First-principles data

r2SCAN run on Ba₄Zn₂O (P4/mmm, No. 123) finished: shear modulus = 15 GPa, Young's modulus = 36 GPa
BEEF-vdW run on SrCaNi (Cmcm, No. 63), H in an interstitial position (Hᵢ) finished: binding energy of one added H atom = 0.63 eV, volume that one added H atom takes up = -9.5 Å³, change of the cell's net moment with one H atom added = 0.00 μB
HSE06 run on Y₂Bi₁₂PtRuO₂₄ (R3̄, No. 148) finished: calculated band gap with spin-orbit coupling = 1.72 eV
r2SCAN run on KAgMgSnO₄ (P2₁/m, No. 11) finished: energy of formation = -1.82 eV per atom
r2SCAN run on Pd6AuAl (Cmcm) finished: volume = 15.0 Å³ per atom
r2SCAN run on γ′-vanadia finished: density = 3.13 g/cm³, energy above competing phases = 19 meV/atom, cohesive energy = 5.82 eV/atom [observed: V2O5 (Pmmn): cohesive energy = 5.6292 eV per atom (0 K); V2O5 (orthorhombic, Pmmn): density = 3.36 g/cm³]
HSE06 run on Cs₂ZrTi₃O₉ (P6₃/m, No. 176) finished: calculated least direct gap = 5.66 eV
r2SCAN run on Zn₁₀InGa₃O₁₆ (P2/m, No. 10) finished: net moment = 0.00 μB per atom
r²SCAN+rVV10 run on Mg₂Al₂Se₅ (R3̄m, No. 166) finished: volume = 23.1 Å³ per atom
r2SCAN run on K₅Tl(CN₂)₃ (P1, No. 1) finished: density = 3.14 g/cm³, energy above competing phases = 25 meV/atom, cohesive energy = 4.34 eV/atom
r²SCAN+rVV10 run on Ba₂CdSbP (Cmc2₁, No. 36) finished: shear modulus = 21 GPa, Young's modulus = 51 GPa
HSE06 with spin-orbit coupling run on Cu₂IBr (I4̄2d, No. 122) finished: calculated band gap = 2.32 eV
r²SCAN+rVV10 run on Zn₃TiGe₂O₉ (P3̄, No. 147) finished: calculated band gap = 3.10 eV
r2SCAN run on Mn₄SiSb₂ (I4/mcm, No. 140) finished: largest atomic moment = 3.56 μB, magnetisation = 0.00 T, size of the spin polarisation at Fermi level = 0.00 %, lead of parallel spins over the best other order = -41 meV per magnetic atom
r2SCAN run on mattagamite (cobalt ditelluride) finished: density = 7.77 g/cm³, cohesive energy = 3.26 eV/atom, states at Fermi level = 0.254 per eV per atom [observed: density = 8 g/cm³ (marcasite, from X-ray cell), cohesive energy = 3.1 eV per atom (marcasite, atomization enthalpy at 298 K, emf cell)]
r²SCAN+rVV10 run on Mg12Zn3ReTe16 (I-43m) finished: shear modulus = 14 GPa, Young's modulus = 38 GPa